Simulation summary

[r2SCAN] YScN2 (P4/mmm), (001) surface, ending in ScN over YN, from the bulk band edges: valence band maximum below the vacuum level = 4.34 eV
[r2SCAN] Pr5Sn3 (P63/mcm), (10-11) surface, ending in Sn over half a plane of Pr and Pr: WF = 3.45 eV
[r2SCAN] HfZrO4 (Pc), La on Hf's site next to Y on Zr's site, an ordered alloy (remark: the host may rearrange around La_Hf–Y_Zr(+2); the host may rearrange around La_Hf(+1); the host may rearrange around Y_Zr(+1)): binding energy (La_Hf⁺ + Y_Zr⁺ -> (La_Hf–Y_Zr)²⁺, > 0 is attractive) = 0.21 eV
[r2SCAN] Ba3Ti2O7 (Fmm2), (250) surface, ending in BaO2 (out of Ba3Ti2O7) over BaTiO2 (out of Ba3Ti2O7), Ba2TiO5 (out of Ba3Ti2O7), Ba2Ti2O5 (out of Ba3Ti2O7) and Ba3Ti2O7: outward relaxation of surface Ba atoms relative to the slab center = -0.07 Å
[r2SCAN+rVV10] VTe5 (Cmcm): calculated monolayer energy gap = 0.00 eV
[r2SCAN] cuprite Cu2O, N–vacancy complex (N_O–V_Cu): acceptor ionization energy (-/0) = 0.12 eV
[r2SCAN] Tm2ZnS4 (Pnma), (110)-oriented surface, top layer 2 S, then ZnS2: surface energy = 0.83 J m-2
[r2SCAN] SrIn4 (C2/m), (010)-oriented surface, top layer SrIn4, then SrIn4: surface energy = 0.52 J m-2
[r2SCAN+rVV10] BeBrF (P21/c): calculated monolayer energy gap = 6.66 eV, calculated smallest direct gap of the isolated layer = 6.74 eV
[r2SCAN] MnSnSb2O8 (Cmmm): nearest-neighbour bond length d(Sb–O) = 1.96 Å, nearest-neighbour bond length d(Sn–O) = 2.03 Å, nearest-neighbour bond length d(Mn–O) = 2.10 Å
[r2SCAN+rVV10] HgP2 (C2/m): layer exfoliation energy = 39.5 meV Å⁻², E_exf = 239 meV per atom, single-layer ionisation potential = 4.89 eV
[r2SCAN+rVV10 on a learned potential's paths] Cs2MnVS4 (Fddd), Cs vacancy migration, ion charge: 1, path: the easiest: barrier height for migration = 0.58 eV